First-principles data

r2SCAN+U+rVV10 predicts that potassium hexachloromolybdate(IV) (K2MoCl6) [No. 128] has a mass density of 2.75 g/cm^3 and an E_hull (compound itself excluded from the hull) of -47 meV per atom.

r2SCAN predicts that LiGaGe [No. 186] has a shear modulus G of 48 GPa and a Young's modulus (Y) of 114 GPa.